* gas-phase reaction SiH3(OEt) → SiH3(OH) + C2H4: ωB97M-V//PBE0-D3(BJ) (remark: not checked against measurements) reaction enthalpy at 298 K 58.1 kJ/mol, Gibbs energy of reaction at 298 K and 1 bar 13 kJ/mol, Gibbs energy of reaction at 500 K and 1 bar -20 kJ/mol, Gibbs energy of reaction at 700 K and 1 bar -52 kJ/mol
* intrinsic fault in the (111) stacking of a random fcc Cu0.833Ga0.167 alloy, segregation-free: r2SCAN meta-GGA (remark: this method missed its lab check) fault energy -14.2 mJ/m²
* Mo(110) (clean surface), C atom (bonded to O and Ru, and to 3 Mo of the surface; one of 3 alike) of intact adsorbed tricarbonyl(2,3-dimethylbutadiene)ruthenium, surface coverage 0.89 nm⁻²: PBEsol ΔSCF on r2SCAN+rVV10 geometries (remark: its lab check passed, but had no case like this; at best metastable, as a reacted form is lower) core-level C 1s binding energy (from the Fermi level, calibrated to one measured line) 284.98 eV
* formation of MoI3 and SiH3I from MoI4 and SiH3 via gas-phase abstraction: transition-state theory with Eckart tunneling on ωB97M-V//ωB97X-D3(BJ) (remark: not checked against measurements; in ωB97M-V at 300 °C it's limited by collisions, so only an upper bound; overstated, as the saddle lies below the reactants) log10 of the reaction probability per collision (100 °C, high-pressure limit) 0.0, log10 of the reaction probability per collision (200 °C, high-pressure limit) 0.0, log10 of the reaction probability per collision (300 °C, high-pressure limit) 0.0, log10 of the reaction probability per collision (400 °C, high-pressure limit) 0.0
* NbF5 + SiI3 → NbF4 + SiFI3 reaction with all species adsorbed on Si-terminated NbSi2(10-12): RPBE//rev-vdW-DF2 (remark: further bonds break past the saddle) activation barrier from the separately adsorbed reactants 0.83 eV
* a single Al adatom on graphene: transition-state theory on r2SCAN+rVV10 (remark: this method missed its lab check on barriers; only a scale, as the barrier is under 3 kT) rate per path of hopping in the easiest direction (250 °C) 2.3e+11 s⁻¹, rate per path of hopping in the easiest direction (400 °C) 3.8e+11 s⁻¹
* tetragonal TiAl3 (space group I4/mmm, No. 139), isolated 0.64 nm thick (001) slab, D022 structure, 3 atomic layers, both faces Al-terminated, 300 K, current along [010]: r2SCAN meta-GGA (remark: not checked against measurements) ballistic conductance per width 5.21 G₀/nm, ballistic conductance per cross-sectional area 0.629 ×10¹⁵ S/m², ratio to the bulk's ballistic conductance per area 1.14, ratio to the bulk's conductivity (at the same constant relaxation time) 1.07
* a free-standing (011) film of 8 cation layers cut from polar orthorhombic (Pca21) HfO2, polar axis c, with 3 × (O replaced by 2 F) on each face per 37 Å² cell: r2SCAN+rVV10 (remark: the same calculation in HSE06 missed its lab check; the k-mesh can miss a band edge) ionisation energy (from the bulk band edge, polarization's positive face) 8.39 eV, ionisation energy (from the bulk band edge, polarization's negative face) 9.54 eV
* gas-phase addition reaction of MoO2I2 with Si2H6 giving MoO(SiH3O)(SiH3)I2: PBE0-D3(BJ)//ωB97X-D3(BJ) (remark: not checked against measurements) reaction enthalpy at 298 K -69.5 kJ/mol
* aqueous cleavage of the Si-O bond of Si((CH2)3NH2)(OH)2-OSiH3 (a cluster model of a low-k film or a silane's monolayer) by HF with H3O⁺, reactants plus 3 explicit H2O, preformed etchant complex conc. 1 M, associative mechanism: PBE0-D3(BJ)/SMD//B3LYP-D4 (remark: this method missed its lab check) Gibbs energy barrier at 25 °C (largest rise from the reactants or any minimum reached first) 47.9 kJ/mol, log10 of the Eyring rate per bond in s⁻¹ (25 °C, 1 mol/L of preassociated etchant) 4.4
* bilayer-stepped 4H-SiC(0001), otherwise H-saturated, reaction SiCl2(g) → SiCl2* (addition to dangling bonds; the Si atom bridges the two sites) at an atom of a step's edge and the lower terrace's nearest (bare C and bare Si), in-plane supercell area 2.62 nm²: RPBE//r2SCAN+rVV10 (remark: not checked against measurements) reaction energy (from the separated reactants to the product) -2.81 eV
* Co(EtCp)2 adsorbed on Si-terminated CoSi2(111): detailed balance with unit sticking on r2SCAN+rVV10//rev-vdW-DF2 (remark: the same calculation in rev-vdW-DF2 missed its lab check on binding energies) log10 of the desorption rate constant in s⁻¹ (200 °C) -0.2, log10 of the desorption rate constant in s⁻¹ (300 °C) 3.2, log10 of the desorption rate constant in s⁻¹ (400 °C) 5.5
* heavily doped InP (F-43m) with 1.56% substitution of P by Se ([Se] = 3.1×10²⁰ cm⁻³), without spin-orbit coupling, r2SCAN+rVV10 cell size and shape kept as before doping, periodically spaced neutral dopants: TASK on r2SCAN geometries (remark: not checked against measurements) band velocity relative to the undoped band's (corrected for the array's band folding, at the Fermi surface) 0.99, spectral weight kept by the unfolded band (at the Fermi surface) 97 %, share of the band on Se (at the Fermi surface) 2.4 %, share of the band on the replaced atom before doping (at the Fermi surface) 0.7 %
* TiN(100) (clean surface), MoCl5 adsorbed on a full inhibitor layer of acetylacetone (enol) (bound by Hacac → C5H7O2* + ½ H2; 3.4 per nm²), in-plane cell area 1.78 nm²: rev-vdW-DF2//r2SCAN+rVV10 (remark: not checked against measurements; the adsorbed precursor is ionized, so this holds only at about one per cell) molecular adsorption energy (negative if bound) -1.88 eV
* sinoite (Si2N2O), F-H pair (F_O–H_i), charge -1, spin 1/2, about Cs symmetry, nucleus: F with 2 Si at 1.90 to 1.94 Å, part of the defect, 1.9 Å from the atom with the most spin: r2SCAN on HSE06 geometries (remark: this charge is never the stable one; in a test radical the isotropic part was over 25% off the all-electron value) isotropic ¹⁹F hyperfine coupling a 307 MHz, axial ¹⁹F hyperfine coupling b (A∥ = a + 2b) 133 MHz
* Si28B6P4O75 glass (a borophosphosilicate with Si, B and P in the atomic proportions 14:3:2), one Ar atom, most favorable site in one cell, center to nearest glass atom 3.1 Å before insertion, shortest contact after insertion 3.19 Å for Ar–O: PBE0-D3(BJ) on r2SCAN+rVV10 geometries (remark: not checked against measurements; the glass is a bond-switching model) solution energy (from the free gas, negative if bound) -0.19 eV
* isolated neutral Cu–Ta atom pair, different orbitals for different spins, lowest state found: scalar-relativistic r2SCAN expectation value of S² (0.35 Å apart) 2.11, expectation value of S² (0.4 Å apart) 2.05, expectation value of S² (0.45 Å apart) 2.01, expectation value of S² (0.5 Å apart) 2.01, expectation value of S² (0.6 Å apart) 6.01, expectation value of S² (0.7 Å apart) 6.02
* Sc adatom on free-standing 1H-WSe2 monolayer with a W monovacancy: r2SCAN+rVV10 (remark: not checked against measurements; a trap on the path costs more to leave; from below, a trap on the path costs more to leave; leaving the opening costs more) barrier to pass through the sheet from where it lands (from above) 0.01 eV, barrier to pass through the sheet from where it lands (from below) 0.01 eV
* t-Hf0.5Zr0.5O2 (space group P42/nmc) co-doped with 3.12% La and 3.12% Gd on cation sites plus 1.56% compensating V_O per O site, zero stress, one Hf15Zr15LaGdO63 special quasirandom structure (SQS): r2SCAN+rVV10 (remark: not checked against measurements; the tetragonal cell is distorted, and is tetragonal only on average; the cell is held, and may deform if free) mean optical permittivity 4.86
* one sodium atom on an unsupported, defect-free monolayer of 1H-TaS2: rev-vdW-DF2 (remark: not checked against measurements) barrier to pass through the sheet from where it lands 5.85 eV
* diamond cubic Si (space group Fd-3m), Ge on Si's site next to N on Si's site, charge +1, C3v symmetry: PBEsol at r2SCAN's lattice (remark: may depend on the cell's size and k-points) mean distance from N to 3 Si neighbours (for the defect's N) 1.959 Å
* hexafluoroacetylacetone (enol) adsorbed on amorphous SiO2 with 4.1 F per nm², molecularly adsorbed at 0.69 per nm²: ωB97M-V//r2SCAN+rVV10 (remark: not checked against measurements; one small patch, and a learned potential made the glass; the surface is metastable, as it has a lower form) adsorption energy (negative if bound) -0.90 eV
* bond scission in CH3CHCH2* yielding CH3CHCH* + H* on hexagonal MoSi2(10-11) terminated by Si atoms: RPBE//rev-vdW-DF2 (remark: not checked against measurements) reaction energy (each species adsorbed separately) 0.39 eV
* orthorhombic OsTiSi (space group Ima2, No. 46), r2SCAN cell and atomic positions, with b > a > c: r2SCAN + Boltzmann transport with a constant mean free path (remark: not checked against measurements) transverse orbital magnetoresistance Δρ/ρ (averaged over three axes, with field times mean free path at 100 T nm) 1.9 %, transverse orbital magnetoresistance Δρ/ρ (averaged over three axes, with field times mean free path at 1000 T nm) 51 %, longitudinal orbital magnetoresistance Δρ/ρ (averaged over three axes, with field times mean free path at 100 T nm) 0.62 %, longitudinal orbital magnetoresistance Δρ/ρ (averaged over three axes, with field times mean free path at 1000 T nm) 13 %